Formula	Space group	Functional	Average electron effective mass [m_e]
ordered Li2CdSn0.5Ge0.5S4	Pm	PBE	0.28